CsKHI (P4mm), Te_{I} defect, site fraction 1/8 by DFT-LDA -> calculated maximum gap around the Fermi energy 2.833 eV, calculated occupied-unoccupied gap 0.000 eV